## (0001) surface of LaF3, ligand transfer F* + Zn(CH3)2 → CH3* + ZnF(CH3), which hands CH3 to a top La atom (originally bonded to 9 F), simulation cell with a 1.33 nm² cross-section parallel to the surface
r2SCAN+rVV10 results
Bader charge of the reacting F atom at the transition state: -0.78 e
Bader charge of the reacting Zn atom at the transition state: 1.03 e
Bader charge of the reacting C atom at the transition state: -0.41 e

## F-covered Ru(10-10) (1.1 F atoms per nm² on the terrace), etch step *RuO + *F → RuOF(g) (the Ru is an adatom, and takes F from the terrace), simulation cell with a 0.92 nm² cross-section parallel to the surface
r2SCAN+rVV10 results
remark: r2SCAN+rVV10's magnetism here may be an artefact
Bader charge of the reacting F atom at the transition state: -0.68 e

## β-Si3N4(0001) facet functionalized with F at 6.0/nm² and NH at 6.0/nm², ligand transfer F* + SiCl2(CH3)2 → Cl* + SiFCl(CH3)2, which hands Cl to a top Si atom (originally bonded to 3 N and 1 F), simulation cell with a 1.50 nm² cross-section parallel to the surface
r2SCAN+rVV10 results
Bader charge of the reacting F atom at the transition state: -0.92 e
Bader charge of the reacting Cl atom at the transition state: -0.73 e